Computed values

Q: What does r2SCAN on HSE06 geometries give for a Sr–F defect pair (SrZr–FO) in baddeleyite (ZrO2) (charge 0, spin 1/2, on the O site with 3 Zr at a mean 2.09 Å, about C1 symmetry, nucleus: Zr with 7 O at 1.99 to 2.37 Å, 2.12 Å from the atom with the most spin) (remark: this charge is never the stable one)?
A: The ⁹¹Zr quadrupole coupling constant CQ is -44.2 MHz and the atomic spin population (Voronoi partitioning) is -0.013 electrons.